Relaxed structures from a DFT study of an adlayer of atomic Br on Al-terminated D023-ZrAl3(110)

They can include metastable forms and reference structures, such as a clean host or a free molecule. Learned potentials proposed many of the starting structures, and made any amorphous part.

A slab (Al66Br6Zr18), relaxed in rev-vdW-DF2 with the first 48 atoms held:
90
Lattice="12.1265 0 0 -0.2084 12.1247 0 0 0 25" pbc="T T F"
Al 6.063 0 6
Al 0.993 1.01 6
Al 8.05 2.021 6
Al 2.979 3.031 6
Al 10.036 4.042 6
Al 4.966 5.052 6
Al -0.104 6.062 6
Al 6.952 7.073 6
Al 1.882 8.083 6
Al 8.938 9.094 6
Al 3.869 10.104 6
Al 10.925 11.114 6
Al 3.529 0.505 7.417
Zr 10.662 1.439 7.417
Zr 5.437 2.602 7.417
Al 0.444 3.537 7.417
Al 7.502 4.546 7.417
Zr 2.508 5.481 7.417
Zr 9.41 6.644 7.417
Al 4.416 7.579 7.417
Al 11.474 8.588 7.417
Zr 6.481 9.523 7.417
Zr 1.256 10.685 7.417
Al 8.389 11.62 7.417
Al 6.063 0 8.834
Al 0.993 1.01 8.834
Al 8.05 2.021 8.834
Al 2.979 3.031 8.834
Al 10.036 4.042 8.834
Al 4.966 5.052 8.834
Al -0.104 6.062 8.834
Al 6.952 7.073 8.834
Al 1.882 8.083 8.834
Al 8.938 9.094 8.834
Al 3.869 10.104 8.834
Al 10.925 11.114 8.834
Zr 3.451 0.581 10.25
Al 10.584 1.516 10.25
Al 5.515 2.525 10.25
Zr 0.522 3.46 10.25
Zr 7.423 4.623 10.25
Al 2.43 5.558 10.25
Al 9.488 6.567 10.25
Zr 4.495 7.502 10.25
Zr 11.396 8.665 10.25
Al 6.403 9.599 10.25
Al 1.334 10.608 10.25
Zr 8.467 11.543 10.25
Al 8.052 2.037 11.602
Al 10.02 4.039 11.602
Al -0.102 6.079 11.602
Al 1.866 8.081 11.602
Al 3.871 10.12 11.602
Al 5.839 12.122 11.602
Al 1.001 1.019 11.697
Al 2.972 3.023 11.697
Al 4.974 5.06 11.697
Al 6.944 7.065 11.697
Al 8.947 9.102 11.697
Al 10.917 11.106 11.697
Zr 10.668 1.434 13.016
Zr 5.445 2.595 13.026
Zr 2.514 5.475 13.017
Zr 9.417 6.636 13.026
Zr 6.487 9.517 13.017
Zr 1.263 10.678 13.026
Al 3.484 0.549 13.302
Al 7.457 4.59 13.303
Al 11.429 8.632 13.302
Al 0.525 3.458 13.388
Al 4.497 7.499 13.388
Al 8.47 11.541 13.388
Al 6.081 0.036 14.322
Al 8.015 2.003 14.322
Al 10.053 4.077 14.322
Al 11.987 6.044 14.322
Al 1.899 8.119 14.322
Al 3.833 10.086 14.322
Al 0.962 0.945 14.569
Al 3.045 3.063 14.569
Al 4.935 4.986 14.569
Al 7.018 7.105 14.569
Al 8.908 9.028 14.569
Al 10.99 11.146 14.569
Br 9.097 2.978 16.436
Br 0.941 7.022 16.436
Br 4.915 11.062 16.436
Br 2.016 1.992 16.62
Br 5.988 6.034 16.62
Br 9.961 10.075 16.62

A slab (Al66Br6Zr18), relaxed in rev-vdW-DF2 with the first 48 atoms held:
90
Lattice="12.1265 0 0 -0.2084 12.1247 0 0 0 25" pbc="T T F"
Al 6.063 0 6
Al 0.993 1.01 6
Al 8.05 2.021 6
Al 2.979 3.031 6
Al 10.036 4.042 6
Al 4.966 5.052 6
Al -0.104 6.062 6
Al 6.952 7.073 6
Al 1.882 8.083 6
Al 8.938 9.094 6
Al 3.869 10.104 6
Al 10.925 11.114 6
Al 3.529 0.505 7.417
Zr 10.662 1.439 7.417
Zr 5.437 2.602 7.417
Al 0.444 3.537 7.417
Al 7.502 4.546 7.417
Zr 2.508 5.481 7.417
Zr 9.41 6.644 7.417
Al 4.416 7.579 7.417
Al 11.474 8.588 7.417
Zr 6.481 9.523 7.417
Zr 1.256 10.685 7.417
Al 8.389 11.62 7.417
Al 6.063 0 8.834
Al 0.993 1.01 8.834
Al 8.05 2.021 8.834
Al 2.979 3.031 8.834
Al 10.036 4.042 8.834
Al 4.966 5.052 8.834
Al -0.104 6.062 8.834
Al 6.952 7.073 8.834
Al 1.882 8.083 8.834
Al 8.938 9.094 8.834
Al 3.869 10.104 8.834
Al 10.925 11.114 8.834
Zr 3.451 0.581 10.25
Al 10.584 1.516 10.25
Al 5.515 2.525 10.25
Zr 0.522 3.46 10.25
Zr 7.423 4.623 10.25
Al 2.43 5.558 10.25
Al 9.488 6.567 10.25
Zr 4.495 7.502 10.25
Zr 11.396 8.665 10.25
Al 6.403 9.599 10.25
Al 1.334 10.608 10.25
Zr 8.467 11.543 10.25
Al 8.052 2.038 11.601
Al 10.019 4.039 11.601
Al -0.103 6.078 11.601
Al 1.864 8.08 11.601
Al 3.871 10.121 11.602
Al 5.838 12.122 11.601
Al 1 1.019 11.698
Al 2.971 3.023 11.697
Al 4.974 5.06 11.698
Al 6.944 7.064 11.697
Al 8.948 9.103 11.698
Al 10.917 11.107 11.699
Zr 10.668 1.435 13.017
Zr 5.443 2.593 13.026
Zr 2.513 5.475 13.016
Zr 9.418 6.638 13.026
Zr 6.488 9.517 13.017
Zr 1.264 10.678 13.026
Al 3.483 0.549 13.303
Al 7.454 4.592 13.301
Al 11.428 8.635 13.303
Al 0.525 3.457 13.39
Al 4.497 7.499 13.39
Al 8.472 11.541 13.39
Al 6.081 0.035 14.322
Al 8.015 2.003 14.321
Al 10.053 4.077 14.321
Al 11.989 6.045 14.322
Al 1.899 8.118 14.322
Al 3.834 10.085 14.323
Al 0.963 0.945 14.571
Al 3.042 3.062 14.571
Al 4.932 4.984 14.571
Al 7.018 7.106 14.571
Al 8.907 9.028 14.572
Al 10.992 11.149 14.572
Br 9.084 2.99 16.436
Br 0.932 7.034 16.439
Br 4.904 11.072 16.438
Br 2.008 1.995 16.623
Br 5.991 6.03 16.619
Br 9.96 10.081 16.622

A slab (Al66Br8Zr18), relaxed in rev-vdW-DF2 with the first 48 atoms held:
92
Lattice="12.1265 0 0 -0.2084 12.1247 0 0 0 25" pbc="T T F"
Al 6.063 0 6
Al 0.993 1.01 6
Al 8.05 2.021 6
Al 2.979 3.031 6
Al 10.036 4.042 6
Al 4.966 5.052 6
Al -0.104 6.062 6
Al 6.952 7.073 6
Al 1.882 8.083 6
Al 8.938 9.094 6
Al 3.869 10.104 6
Al 10.925 11.114 6
Al 3.529 0.505 7.417
Zr 10.662 1.439 7.417
Zr 5.437 2.602 7.417
Al 0.444 3.537 7.417
Al 7.502 4.546 7.417
Zr 2.508 5.481 7.417
Zr 9.41 6.644 7.417
Al 4.416 7.579 7.417
Al 11.474 8.588 7.417
Zr 6.481 9.523 7.417
Zr 1.256 10.685 7.417
Al 8.389 11.62 7.417
Al 6.063 0 8.834
Al 0.993 1.01 8.834
Al 8.05 2.021 8.834
Al 2.979 3.031 8.834
Al 10.036 4.042 8.834
Al 4.966 5.052 8.834
Al -0.104 6.062 8.834
Al 6.952 7.073 8.834
Al 1.882 8.083 8.834
Al 8.938 9.094 8.834
Al 3.869 10.104 8.834
Al 10.925 11.114 8.834
Zr 3.451 0.581 10.25
Al 10.584 1.516 10.25
Al 5.515 2.525 10.25
Zr 0.522 3.46 10.25
Zr 7.423 4.623 10.25
Al 2.43 5.558 10.25
Al 9.488 6.567 10.25
Zr 4.495 7.502 10.25
Zr 11.396 8.665 10.25
Al 6.403 9.599 10.25
Al 1.334 10.608 10.25
Zr 8.467 11.543 10.25
Al 10.057 4.053 11.584
Al 12.017 6.056 11.579
Al 3.87 10.13 11.553
Al 5.82 12.116 11.581
Al 1.014 1.005 11.731
Al 8.037 2.011 11.657
Al 2.972 3.023 11.686
Al 4.98 5.067 11.69
Al 6.94 7.069 11.704
Al 1.898 8.099 11.65
Al 8.939 9.108 11.709
Al 10.927 11.096 11.731
Zr 10.672 1.446 13.044
Zr 5.435 2.623 13.024
Zr 2.502 5.48 12.993
Zr 9.408 6.634 12.995
Zr 6.451 9.538 13.072
Zr 1.243 10.69 13.146
Al 0.47 3.552 13.221
Al 3.465 0.596 13.312
Al 4.482 7.475 13.328
Al 8.388 11.615 13.275
Al 7.443 4.599 13.364
Al 11.402 8.632 13.378
Al 6.125 0.173 14.218
Al 3.749 9.982 14.164
Al 10.017 4.012 14.3
Al -0.07 6.066 14.293
Al 8.075 2.066 14.51
Al 3.031 3.125 14.541
Al 7.016 7.071 14.547
Al 1.886 7.984 14.471
Al 8.9 9.01 14.532
Al 4.934 5.028 14.563
Al 0.786 1.189 14.685
Al 10.75 11.289 14.658
Br 5.455 10.521 15.956
Br 0.874 11.12 16.016
Br 10.983 5.096 16.383
Br 1.94 2.387 16.63
Br 5.953 6.118 16.612
Br 9.58 10.147 16.629
Br 2.091 7.828 16.823
Br 8.011 1.936 16.864

A slab (Al66Br8Zr18), relaxed in rev-vdW-DF2 with the first 48 atoms held:
92
Lattice="12.1265 0 0 -0.2084 12.1247 0 0 0 25" pbc="T T F"
Al 6.063 0 6
Al 0.993 1.01 6
Al 8.05 2.021 6
Al 2.979 3.031 6
Al 10.036 4.042 6
Al 4.966 5.052 6
Al -0.104 6.062 6
Al 6.952 7.073 6
Al 1.882 8.083 6
Al 8.938 9.094 6
Al 3.869 10.104 6
Al 10.925 11.114 6
Al 3.529 0.505 7.417
Zr 10.662 1.439 7.417
Zr 5.437 2.602 7.417
Al 0.444 3.537 7.417
Al 7.502 4.546 7.417
Zr 2.508 5.481 7.417
Zr 9.41 6.644 7.417
Al 4.416 7.579 7.417
Al 11.474 8.588 7.417
Zr 6.481 9.523 7.417
Zr 1.256 10.685 7.417
Al 8.389 11.62 7.417
Al 6.063 0 8.834
Al 0.993 1.01 8.834
Al 8.05 2.021 8.834
Al 2.979 3.031 8.834
Al 10.036 4.042 8.834
Al 4.966 5.052 8.834
Al -0.104 6.062 8.834
Al 6.952 7.073 8.834
Al 1.882 8.083 8.834
Al 8.938 9.094 8.834
Al 3.869 10.104 8.834
Al 10.925 11.114 8.834
Zr 3.451 0.581 10.25
Al 10.584 1.516 10.25
Al 5.515 2.525 10.25
Zr 0.522 3.46 10.25
Zr 7.423 4.623 10.25
Al 2.43 5.558 10.25
Al 9.488 6.567 10.25
Zr 4.495 7.502 10.25
Zr 11.396 8.665 10.25
Al 6.403 9.599 10.25
Al 1.334 10.608 10.25
Zr 8.467 11.543 10.25
Al 6.045 0.006 11.647
Al 8.038 2.035 11.569
Al 10.003 4.04 11.586
Al 1.91 8.1 11.576
Al 3.853 10.088 11.569
Al 1.009 1.014 11.712
Al 2.992 3.006 11.727
Al 4.987 5.05 11.735
Al 12.019 6.077 11.66
Al 6.944 7.068 11.684
Al 8.959 9.103 11.692
Al 10.925 11.098 11.704
Zr 10.641 1.448 12.973
Zr 2.511 5.464 13.043
Zr 9.399 6.644 13.023
Zr 6.491 9.531 12.993
Zr 5.452 2.614 13.139
Zr 1.266 10.662 13.089
Al 4.428 7.609 13.218
Al 0.413 3.522 13.305
Al 7.433 4.648 13.303
Al 8.453 11.559 13.33
Al 3.448 0.596 13.366
Al 11.373 8.644 13.361
Al 1.753 7.913 14.209
Al 4.032 10.224 14.204
Al 8.07 2.014 14.265
Al 10.011 4.071 14.304
Al 0.874 0.99 14.537
Al 11.953 6.037 14.515
Al 6.998 7.164 14.539
Al 5.937 12.111 14.464
Al 2.826 3.18 14.646
Al 8.899 9.072 14.564
Al 10.919 11.186 14.55
Al 4.747 5.24 14.697
Br 5.116 3.073 16.003
Br 2.314 9.631 15.97
Br 9.002 3.034 16.408
Br 1.727 2.009 16.63
Br 5.859 6.492 16.632
Br 9.944 10.131 16.611
Br 5.861 11.824 16.815
Br 12.01 6.122 16.869

A slab (Al66Br8Zr18), relaxed in rev-vdW-DF2 with the first 48 atoms held:
92
Lattice="12.1265 0 0 -0.2084 12.1247 0 0 0 25" pbc="T T F"
Al 6.063 0 6
Al 0.993 1.01 6
Al 8.05 2.021 6
Al 2.979 3.031 6
Al 10.036 4.042 6
Al 4.966 5.052 6
Al -0.104 6.062 6
Al 6.952 7.073 6
Al 1.882 8.083 6
Al 8.938 9.094 6
Al 3.869 10.104 6
Al 10.925 11.114 6
Al 3.529 0.505 7.417
Zr 10.662 1.439 7.417
Zr 5.437 2.602 7.417
Al 0.444 3.537 7.417
Al 7.502 4.546 7.417
Zr 2.508 5.481 7.417
Zr 9.41 6.644 7.417
Al 4.416 7.579 7.417
Al 11.474 8.588 7.417
Zr 6.481 9.523 7.417
Zr 1.256 10.685 7.417
Al 8.389 11.62 7.417
Al 6.063 0 8.834
Al 0.993 1.01 8.834
Al 8.05 2.021 8.834
Al 2.979 3.031 8.834
Al 10.036 4.042 8.834
Al 4.966 5.052 8.834
Al -0.104 6.062 8.834
Al 6.952 7.073 8.834
Al 1.882 8.083 8.834
Al 8.938 9.094 8.834
Al 3.869 10.104 8.834
Al 10.925 11.114 8.834
Zr 3.451 0.581 10.25
Al 10.584 1.516 10.25
Al 5.515 2.525 10.25
Zr 0.522 3.46 10.25
Zr 7.423 4.623 10.25
Al 2.43 5.558 10.25
Al 9.488 6.567 10.25
Zr 4.495 7.502 10.25
Zr 11.396 8.665 10.25
Al 6.403 9.599 10.25
Al 1.334 10.608 10.25
Zr 8.467 11.543 10.25
Al 6.085 0.011 11.583
Al 8.045 2.014 11.576
Al -0.102 6.089 11.552
Al 1.847 8.074 11.582
Al 1.007 1.026 11.691
Al 2.966 3.027 11.703
Al 10.054 4.057 11.651
Al 4.966 5.067 11.709
Al 6.954 7.055 11.731
Al 8.96 9.089 11.733
Al 3.856 10.094 11.656
Al 10.917 11.106 11.686
Zr 10.655 1.438 12.994
Zr 5.435 2.593 12.996
Zr 6.49 9.531 13.043
Zr 1.253 10.706 13.023
Zr 2.478 5.497 13.072
Zr 9.398 6.648 13.145
Al 8.415 11.635 13.223
Al 0.509 3.433 13.326
Al 4.414 7.576 13.273
Al 11.411 8.678 13.31
Al 3.468 0.558 13.366
Al 7.428 4.591 13.378
Al 11.901 5.937 14.164
Al 1.944 8.258 14.221
Al 8.081 2.025 14.29
Al 5.833 12.096 14.296
Al 3.043 3.03 14.548
Al 10.037 3.939 14.472
Al 4.927 4.97 14.533
Al 3.896 10.149 14.508
Al 10.975 11.208 14.541
Al 0.96 0.987 14.564
Al 6.775 7.248 14.658
Al 8.726 9.276 14.692
Br 1.478 6.48 15.957
Br 9.034 7.083 16.013
Br 7.006 1.057 16.382
Br 1.981 2.083 16.612
Br 5.607 6.105 16.629
Br 9.886 10.474 16.632
Br 10.242 3.788 16.825
Br 3.811 10.004 16.861

A slab (Al66Br10Zr18), relaxed in rev-vdW-DF2 with the first 48 atoms held:
94
Lattice="12.1265 0 0 -0.2084 12.1247 0 0 0 25" pbc="T T F"
Al 6.063 0 6
Al 0.993 1.01 6
Al 8.05 2.021 6
Al 2.979 3.031 6
Al 10.036 4.042 6
Al 4.966 5.052 6
Al -0.104 6.062 6
Al 6.952 7.073 6
Al 1.882 8.083 6
Al 8.938 9.094 6
Al 3.869 10.104 6
Al 10.925 11.114 6
Al 3.529 0.505 7.417
Zr 10.662 1.439 7.417
Zr 5.437 2.602 7.417
Al 0.444 3.537 7.417
Al 7.502 4.546 7.417
Zr 2.508 5.481 7.417
Zr 9.41 6.644 7.417
Al 4.416 7.579 7.417
Al 11.474 8.588 7.417
Zr 6.481 9.523 7.417
Zr 1.256 10.685 7.417
Al 8.389 11.62 7.417
Al 6.063 0 8.834
Al 0.993 1.01 8.834
Al 8.05 2.021 8.834
Al 2.979 3.031 8.834
Al 10.036 4.042 8.834
Al 4.966 5.052 8.834
Al -0.104 6.062 8.834
Al 6.952 7.073 8.834
Al 1.882 8.083 8.834
Al 8.938 9.094 8.834
Al 3.869 10.104 8.834
Al 10.925 11.114 8.834
Zr 3.451 0.581 10.25
Al 10.584 1.516 10.25
Al 5.515 2.525 10.25
Zr 0.522 3.46 10.25
Zr 7.423 4.623 10.25
Al 2.43 5.558 10.25
Al 9.488 6.567 10.25
Zr 4.495 7.502 10.25
Zr 11.396 8.665 10.25
Al 6.403 9.599 10.25
Al 1.334 10.608 10.25
Zr 8.467 11.543 10.25
Al 1.898 8.094 11.536
Al 6.044 0.012 11.643
Al 8.041 2.037 11.567
Al 10.04 4.055 11.56
Al 12.019 6.079 11.644
Al 3.854 10.094 11.583
Al 1.019 1.014 11.715
Al 2.988 3.028 11.707
Al 4.961 5.033 11.732
Al 8.95 9.076 11.72
Al 10.914 11.087 11.704
Al 6.941 7.053 11.768
Zr 10.652 1.438 12.965
Zr 6.478 9.554 12.999
Zr 5.448 2.61 13.15
Al 7.606 4.435 13.11
Zr 2.5 5.466 13.115
Zr 9.399 6.62 13.099
Zr 1.268 10.651 13.083
Al 4.354 7.645 13.172
Al 3.505 0.533 13.336
Al 0.472 3.462 13.332
Al 11.339 8.658 13.34
Al 8.426 11.605 13.269
Al 1.721 7.973 14.164
Al 4.029 10.193 14.241
Al 8.106 1.955 14.289
Al 10.083 4.01 14.278
Al 0.881 0.959 14.536
Al 5.257 5.308 14.522
Al 11.943 6.05 14.457
Al 10.919 11.2 14.522
Al 5.944 12.091 14.487
Al 2.921 2.94 14.612
Al 8.716 9.143 14.613
Al 6.299 7.76 15.189
Br 2.977 5.205 15.899
Br 8.606 6.818 15.878
Br 5.57 3.234 15.964
Br 2.249 9.677 15.956
Br 9.155 2.972 16.39
Br 1.96 1.765 16.639
Br 9.915 10.21 16.567
Br 11.982 6.34 16.812
Br 5.94 11.959 16.84
Br 5.378 7.901 17.32

A slab (Al66Br10Zr18), relaxed in rev-vdW-DF2 with the first 48 atoms held:
94
Lattice="12.1265 0 0 -0.2084 12.1247 0 0 0 25" pbc="T T F"
Al 6.063 0 6
Al 0.993 1.01 6
Al 8.05 2.021 6
Al 2.979 3.031 6
Al 10.036 4.042 6
Al 4.966 5.052 6
Al -0.104 6.062 6
Al 6.952 7.073 6
Al 1.882 8.083 6
Al 8.938 9.094 6
Al 3.869 10.104 6
Al 10.925 11.114 6
Al 3.529 0.505 7.417
Zr 10.662 1.439 7.417
Zr 5.437 2.602 7.417
Al 0.444 3.537 7.417
Al 7.502 4.546 7.417
Zr 2.508 5.481 7.417
Zr 9.41 6.644 7.417
Al 4.416 7.579 7.417
Al 11.474 8.588 7.417
Zr 6.481 9.523 7.417
Zr 1.256 10.685 7.417
Al 8.389 11.62 7.417
Al 6.063 0 8.834
Al 0.993 1.01 8.834
Al 8.05 2.021 8.834
Al 2.979 3.031 8.834
Al 10.036 4.042 8.834
Al 4.966 5.052 8.834
Al -0.104 6.062 8.834
Al 6.952 7.073 8.834
Al 1.882 8.083 8.834
Al 8.938 9.094 8.834
Al 3.869 10.104 8.834
Al 10.925 11.114 8.834
Zr 3.451 0.581 10.25
Al 10.584 1.516 10.25
Al 5.515 2.525 10.25
Zr 0.522 3.46 10.25
Zr 7.423 4.623 10.25
Al 2.43 5.558 10.25
Al 9.488 6.567 10.25
Zr 4.495 7.502 10.25
Zr 11.396 8.665 10.25
Al 6.403 9.599 10.25
Al 1.334 10.608 10.25
Zr 8.467 11.543 10.25
Al 6.071 0.026 11.582
Al 8.025 2.014 11.582
Al 10.008 4.059 11.633
Al 11.997 6.093 11.576
Al 1.853 8.109 11.576
Al 3.851 10.131 11.634
Al 1.011 1.002 11.728
Al 2.985 3.017 11.731
Al 4.982 5.048 11.733
Al 6.961 7.056 11.727
Al 8.958 9.086 11.722
Al 10.934 11.096 11.721
Zr 10.642 1.448 12.999
Zr 2.476 5.512 12.969
Zr 6.471 9.543 12.999
Zr 5.44 2.599 13.092
Zr 9.416 6.645 13.131
Zr 1.255 10.678 13.131
Al 8.349 11.66 13.143
Al 0.351 3.617 13.204
Al 4.335 7.671 13.204
Al 11.376 8.684 13.296
Al 3.429 0.598 13.371
Al 7.408 4.644 13.371
Al 8.092 2.042 14.317
Al -0.102 6.098 14.308
Al 1.845 8.079 14.311
Al 5.833 12.083 14.315
Al 10.02 4.003 14.472
Al 3.906 10.122 14.475
Al 0.761 1.227 14.645
Al 2.749 3.301 14.635
Al 4.687 5.274 14.639
Al 6.733 7.298 14.642
Al 8.682 9.255 14.646
Al 10.761 11.365 14.643
Br 4.955 3.068 15.938
Br 8.971 7.04 15.965
Br 0.857 11.122 15.965
Br 7.325 0.746 16.377
Br 0.805 7.154 16.462
Br 9.648 10.386 16.646
Br 1.517 2.503 16.673
Br 5.476 6.516 16.671
Br 9.95 3.76 16.826
Br 4.147 10.178 16.829

A slab (Al66Br10Zr18), relaxed in rev-vdW-DF2 with the first 48 atoms held:
94
Lattice="12.1265 0 0 -0.2084 12.1247 0 0 0 25" pbc="T T F"
Al 6.063 0 6
Al 0.993 1.01 6
Al 8.05 2.021 6
Al 2.979 3.031 6
Al 10.036 4.042 6
Al 4.966 5.052 6
Al -0.104 6.062 6
Al 6.952 7.073 6
Al 1.882 8.083 6
Al 8.938 9.094 6
Al 3.869 10.104 6
Al 10.925 11.114 6
Al 3.529 0.505 7.417
Zr 10.662 1.439 7.417
Zr 5.437 2.602 7.417
Al 0.444 3.537 7.417
Al 7.502 4.546 7.417
Zr 2.508 5.481 7.417
Zr 9.41 6.644 7.417
Al 4.416 7.579 7.417
Al 11.474 8.588 7.417
Zr 6.481 9.523 7.417
Zr 1.256 10.685 7.417
Al 8.389 11.62 7.417
Al 6.063 0 8.834
Al 0.993 1.01 8.834
Al 8.05 2.021 8.834
Al 2.979 3.031 8.834
Al 10.036 4.042 8.834
Al 4.966 5.052 8.834
Al -0.104 6.062 8.834
Al 6.952 7.073 8.834
Al 1.882 8.083 8.834
Al 8.938 9.094 8.834
Al 3.869 10.104 8.834
Al 10.925 11.114 8.834
Zr 3.451 0.581 10.25
Al 10.584 1.516 10.25
Al 5.515 2.525 10.25
Zr 0.522 3.46 10.25
Zr 7.423 4.623 10.25
Al 2.43 5.558 10.25
Al 9.488 6.567 10.25
Zr 4.495 7.502 10.25
Zr 11.396 8.665 10.25
Al 6.403 9.599 10.25
Al 1.334 10.608 10.25
Zr 8.467 11.543 10.25
Al 3.879 10.12 11.536
Al 8.063 2.002 11.643
Al 10.052 4.034 11.565
Al -0.091 6.066 11.561
Al 1.9 8.079 11.643
Al 5.845 12.11 11.583
Al 0.974 1.006 11.732
Al 4.949 5.064 11.72
Al 6.924 7.062 11.703
Al 8.941 9.12 11.715
Al 10.921 11.122 11.706
Al 2.96 3.02 11.767
Zr 5.469 2.601 13
Zr 9.406 6.635 12.966
Al 0.328 3.642 13.108
Zr 2.484 5.469 13.1
Zr 6.445 9.536 13.082
Zr 1.241 10.677 13.114
Al 3.594 0.446 13.174
Zr 10.67 1.45 13.151
Al 7.485 4.583 13.27
Al 4.487 7.445 13.339
Al 11.396 8.614 13.332
Al 8.416 11.597 13.334
Al 6.149 0.161 14.242
Al 3.76 9.943 14.165
Al 9.969 4.096 14.287
Al 11.989 6.109 14.277
Al 1.243 1.304 14.522
Al 8.015 2.108 14.488
Al 7.037 7.07 14.522
Al 1.871 8.004 14.456
Al 8.887 8.982 14.537
Al 5.019 4.833 14.613
Al 10.829 11.05 14.609
Al 3.679 2.39 15.189
Br 2.697 4.679 15.878
Br 0.963 11.146 15.896
Br 11.298 1.596 15.966
Br 5.452 10.498 15.958
Br 10.96 5.17 16.387
Br 6.062 6.05 16.567
Br 9.67 10.074 16.64
Br 7.88 2.093 16.84
Br 2.158 8.047 16.811
Br 3.828 1.467 17.319

A slab (Al66Br10Zr18), relaxed in rev-vdW-DF2 with the first 48 atoms held:
94
Lattice="12.1265 0 0 -0.2084 12.1247 0 0 0 25" pbc="T T F"
Al 6.063 0 6
Al 0.993 1.01 6
Al 8.05 2.021 6
Al 2.979 3.031 6
Al 10.036 4.042 6
Al 4.966 5.052 6
Al -0.104 6.062 6
Al 6.952 7.073 6
Al 1.882 8.083 6
Al 8.938 9.094 6
Al 3.869 10.104 6
Al 10.925 11.114 6
Al 3.529 0.505 7.417
Zr 10.662 1.439 7.417
Zr 5.437 2.602 7.417
Al 0.444 3.537 7.417
Al 7.502 4.546 7.417
Zr 2.508 5.481 7.417
Zr 9.41 6.644 7.417
Al 4.416 7.579 7.417
Al 11.474 8.588 7.417
Zr 6.481 9.523 7.417
Zr 1.256 10.685 7.417
Al 8.389 11.62 7.417
Al 6.063 0 8.834
Al 0.993 1.01 8.834
Al 8.05 2.021 8.834
Al 2.979 3.031 8.834
Al 10.036 4.042 8.834
Al 4.966 5.052 8.834
Al -0.104 6.062 8.834
Al 6.952 7.073 8.834
Al 1.882 8.083 8.834
Al 8.938 9.094 8.834
Al 3.869 10.104 8.834
Al 10.925 11.114 8.834
Zr 3.451 0.581 10.25
Al 10.584 1.516 10.25
Al 5.515 2.525 10.25
Zr 0.522 3.46 10.25
Zr 7.423 4.623 10.25
Al 2.43 5.558 10.25
Al 9.488 6.567 10.25
Zr 4.495 7.502 10.25
Zr 11.396 8.665 10.25
Al 6.403 9.599 10.25
Al 1.334 10.608 10.25
Zr 8.467 11.543 10.25
Al 8.04 2.005 11.536
Al 6.073 0.015 11.582
Al 10.02 4.045 11.644
Al 12.009 6.059 11.561
Al 1.865 8.091 11.566
Al 3.856 10.123 11.644
Al 0.997 1.003 11.706
Al 2.976 3.005 11.716
Al 4.993 5.063 11.704
Al 6.969 7.061 11.72
Al 10.943 11.119 11.734
Al 8.958 9.105 11.769
Zr 2.51 5.49 12.966
Zr 6.449 9.524 12.998
Zr 10.677 1.448 13.116
Zr 5.473 2.59 13.083
Zr 9.433 6.654 13.097
Al 11.585 8.487 13.111
Zr 1.249 10.676 13.15
Al 8.323 11.679 13.174
Al 3.501 0.528 13.336
Al 0.519 3.512 13.332
Al 7.428 4.681 13.341
Al 4.432 7.543 13.271
Al 8.156 2.182 14.164
Al 5.771 11.963 14.242
Al -0.073 6.018 14.278
Al 1.948 8.031 14.287
Al 3.03 3.144 14.536
Al 10.045 4.122 14.459
Al 4.88 5.055 14.522
Al 3.904 10.018 14.487
Al 10.677 10.819 14.527
Al 1.083 1.074 14.61
Al 6.9 7.295 14.614
Al 8.238 9.738 15.191
Br 10.948 0.98 15.9
Br 9.216 7.443 15.876
Br 6.461 1.629 15.957
Br 0.636 10.549 15.965
Br 0.948 6.965 16.387
Br 2.239 2.057 16.637
Br 5.848 6.079 16.567
Br 9.751 4.079 16.812
Br 4.041 10.042 16.84
Br 8.086 10.657 17.323

A slab (Al66Br12Zr18), relaxed in rev-vdW-DF2 with the first 48 atoms held:
96
Lattice="12.1265 0 0 -0.2084 12.1247 0 0 0 25" pbc="T T F"
Al 6.063 0 6
Al 0.993 1.01 6
Al 8.05 2.021 6
Al 2.979 3.031 6
Al 10.036 4.042 6
Al 4.966 5.052 6
Al -0.104 6.062 6
Al 6.952 7.073 6
Al 1.882 8.083 6
Al 8.938 9.094 6
Al 3.869 10.104 6
Al 10.925 11.114 6
Al 3.529 0.505 7.417
Zr 10.662 1.439 7.417
Zr 5.437 2.602 7.417
Al 0.444 3.537 7.417
Al 7.502 4.546 7.417
Zr 2.508 5.481 7.417
Zr 9.41 6.644 7.417
Al 4.416 7.579 7.417
Al 11.474 8.588 7.417
Zr 6.481 9.523 7.417
Zr 1.256 10.685 7.417
Al 8.389 11.62 7.417
Al 6.063 0 8.834
Al 0.993 1.01 8.834
Al 8.05 2.021 8.834
Al 2.979 3.031 8.834
Al 10.036 4.042 8.834
Al 4.966 5.052 8.834
Al -0.104 6.062 8.834
Al 6.952 7.073 8.834
Al 1.882 8.083 8.834
Al 8.938 9.094 8.834
Al 3.869 10.104 8.834
Al 10.925 11.114 8.834
Zr 3.451 0.581 10.25
Al 10.584 1.516 10.25
Al 5.515 2.525 10.25
Zr 0.522 3.46 10.25
Zr 7.423 4.623 10.25
Al 2.43 5.558 10.25
Al 9.488 6.567 10.25
Zr 4.495 7.502 10.25
Zr 11.396 8.665 10.25
Al 6.403 9.599 10.25
Al 1.334 10.608 10.25
Zr 8.467 11.543 10.25
Al 6.092 0.039 11.591
Al 8.052 2.042 11.619
Al 10.015 4.038 11.619
Al 11.984 6.033 11.591
Al 1.845 8.098 11.615
Al 3.853 10.141 11.615
Al 0.987 1.004 11.711
Al 2.982 3.006 11.724
Al 4.973 5.047 11.707
Al 6.958 7.066 11.707
Al 8.964 9.092 11.724
Al 10.931 11.121 11.711
Zr 2.494 5.506 12.971
Zr 6.456 9.536 12.971
Zr 10.651 1.45 13.134
Zr 5.437 2.604 13.082
Zr 9.408 6.643 13.082
Zr 1.247 10.694 13.137
Al 0.432 3.567 13.18
Al 4.32 7.674 13.182
Al 8.36 11.632 13.18
Al 3.503 0.548 13.308
Al 7.382 4.664 13.25
Al 11.431 8.613 13.308
Al -0.032 6.106 14.327
Al 5.812 12.052 14.327
Al 7.982 2.041 14.408
Al 10.014 4.109 14.408
Al 1.893 8.033 14.434
Al 3.918 10.094 14.434
Al 1.071 1.126 14.614
Al 2.84 3.332 14.623
Al 4.71 5.316 14.646
Al 6.684 7.324 14.646
Al 8.635 9.228 14.623
Al 10.81 11.034 14.614
Br 10.87 1.235 15.945
Br 5.136 3.128 15.883
Br 8.878 6.935 15.883
Br 0.912 11.023 15.945
Br 7.216 0.382 16.402
Br 8.454 3.61 16.364
Br 11.661 4.903 16.402
Br 1.973 2.249 16.667
Br 5.407 6.606 16.683
Br 9.704 10.113 16.667
Br 1.631 7.753 16.76
Br 4.194 10.36 16.76
